DFT results

At the DFT (LDA) level, a N_C center (next to 1 Si) in ZrSiC2 in R3m, No. 160 (biaxially strained by +3.6% in the ordered crystal's own (0001) plane, 1 out of 14) (remark: doubtful: it includes the strain energy of another functional's geometry) shows a substitution energy E_sub of -3.23 eV.
At the DFT-PBEsol level, a K_Cs center in tetragonal cesium hydrogen difluoride in I4/mcm, No. 140 (1-in-8 replacement) (remark: doubtful: it includes the strain energy of another functional's geometry) shows a substitution energy E_sub of 0.12 eV.
At the DFT-PBE level, In substituting for Ge in GeSi4C in P3m1 (under -2% of biaxial strain in the (0001) plane (on the ordered crystal's own axes), 1 in 4) (remark: doubtful: it includes the strain energy of another functional's geometry) shows a substitution energy E_sub of 1.24 eV.
According to PBE+D3(BJ), a P_Se center (site 1 of 3) in SnPt2Se6 in P-3m1, No. 164 (1-in-24 replacement) has a substitution energy E_sub of 0.39 eV.
At the rev-vdW-DF2 level, Pb substituting for Sb in YGe2SbTe5 in P3m1 (1 in 4) (remark: doubtful) shows a substitution energy E_sub of -0.19 eV.
According to DFT-PBE, a N_C center in Zr4Al2CS in P-3m1, No. 164 (1-in-4 replacement) (remark: doubtful: it includes the strain energy of another functional's geometry) has a substitution energy E_sub of -2.17 eV.
According to DFT-PBE, Sn substituting for Ti (site 2 of 3) in HfTi3O8 in P2 (1 in 6) (remark: doubtful: it includes the strain energy of another functional's geometry) has a substitution energy E_sub of 5.03 eV.
According to MACE-MPA-0 (machine-learned potential), a Se_N center in TaZrCN in P4/mmm, No. 123 (1-in-8 replacement) has a substitution energy E_sub of 4.00 eV.
At the DFT-PBEsol level, Pb substituting for In in LaPd2In in P63/mmc (1 in 8) shows a substitution energy E_sub of 0.43 eV.
At the rev-vdW-DF2 level, a Sn_Sb center in half-Heusler NbCoSb in F-43m, No. 216 (1-in-8 replacement) (remark: doubtful: it includes the strain energy of another functional's geometry) shows a substitution energy E_sub of -0.37 eV.
At the DFT-PBE level, Sn substituting for Ga in ScGaAl2O6 in R3 (1 in 4) (remark: doubtful: it includes the strain energy of another functional's geometry) shows a substitution energy E_sub of 2.92 eV.
According to DFT-PBEsol, a Li_Ge center (site 1 of 3) in SnGe3C4 in Pm, No. 6 (1-in-12 replacement) (remark: doubtful: it includes the strain energy of another functional's geometry) has a substitution energy E_sub of 0.77 eV.
At the DFT-PBE level, an Al_Si center (next to 4 Si) in SnSi3 in R3m, No. 160 (1-in-21 replacement) shows a substitution energy E_sub of 0.13 eV.
According to DFT-PBEsol, an Al_Si center (next to 2 Mo, 5 Si and 3 W) in WMoSi4 in P21/m, No. 11 (1-in-16 replacement) has a substitution energy E_sub of 0.34 eV.
According to MACE-MPA-0 (machine-learned potential), Au substituting for Pd in Mg2Pd3O8 in P63mc (1 in 6) has a substitution energy E_sub of 1.79 eV.
At the PBE+D3(BJ) level, a Si_In center in zinc-blende indium antimonide (1-in-16 replacement) (remark: doubtful: it includes the strain energy of another functional's geometry) shows a substitution energy E_sub of 0.97 eV.
At the PET-OMAD-S (machine-learned potential) level, an Al_Hf center in HfPtS2Se2 in Imm2, No. 44 (1-in-4 replacement) shows a substitution energy E_sub of 1.82 eV.
According to r2SCAN+D3(BJ), a Ga_Al center in alpha-sodium aluminate in R-3m, No. 166 (1-in-16 replacement) has a substitution energy E_sub of 3.10 eV.
At the DFT-PBE level, C substituting for N in TaN in P63/mmc (1 in 18) shows a substitution energy E_sub of 0.77 eV.
At the PET-MAD-S 1.6 (machine-learned potential) level, Hf substituting for Nb in K2SbNbO6 in P4/mmm (1 in 4) shows a substitution energy E_sub of -0.52 eV.
According to BLYP, Ga substituting for Si (next to 3 Si and 1 Sn) in SnSi7 in P-43m (1 in 28) (remark: doubtful: it includes the strain energy of another functional's geometry) has a substitution energy E_sub of 0.23 eV.
According to SevenNet-l3i5 (machine-learned potential), an O_F center in Sc2H3F3 in R32, No. 155 (1-in-12 replacement) has a substitution energy E_sub of 1.23 eV.
According to DFT-r2SCAN, an Al_Sn center (next to 2 Au and 4 Cu) in AuCu3Sn4 in P2/m, No. 10 (1-in-16 replacement) (remark: doubtful: it includes the strain energy of another functional's geometry) has a substitution energy E_sub of -0.15 eV.
At the r2SCAN+SOC level, a N_C center (next to 3 Nb and 3 Ta) in HfTa2Nb2C5 in Cm, No. 8 (1-in-15 replacement) (remark: doubtful: it includes the strain energy of another functional's geometry) shows a substitution energy E_sub of -0.99 eV.
According to revTPSS, a Pb_In center in InAl2P3 in P3m1, No. 156 (-2.4% equibiaxial strain in (0001) ∥ cubic {111}, replacing 1 in every 4) (remark: doubtful: it includes the strain energy of another functional's geometry) has a substitution energy E_sub of 1.67 eV.
At the PBE+D3(BJ) level, a P_S center in 1T-hafnium disulfide in P-3m1, No. 164 (biaxial ε_∥ = +1.6% on (0001), doping level 1/18) shows a substitution energy E_sub of 2.75 eV.
At the DFT-r2SCAN level, P substituting for S in HgCdSTe in P-4m2 (1 in 8) shows a substitution energy E_sub of 1.54 eV.
According to rVV10, an As_Te center (site 3 of 4) in WTi3Te8 in P-6m2, No. 187 (1-in-32 replacement) has a substitution energy E_sub of 0.50 eV.
At the LAK level, a P_N center in CaN2 (calcium diazenide) in I4/mmm, No. 139 (1-in-16 replacement) (remark: doubtful: it includes the strain energy of another functional's geometry) shows a substitution energy E_sub of 1.05 eV.
According to DFT-PBE, a B_Si center (site 3 of 5) in Sn3Si5 in P3m1, No. 156 (1-in-20 replacement) has a substitution energy E_sub of 0.54 eV.
At the DFT-PBEsol level, a Ga_Si center (site 5 of 6) in MoSi3C4 in Cm, No. 8 (1-in-12 replacement) (remark: doubtful: it includes the strain energy of another functional's geometry) shows a substitution energy E_sub of 1.36 eV.
According to PBE+D3, an In_Al center in AlGa3O6 in R3, No. 146 (1-in-4 replacement) (remark: doubtful: it includes the strain energy of another functional's geometry) has a substitution energy E_sub of 4.43 eV.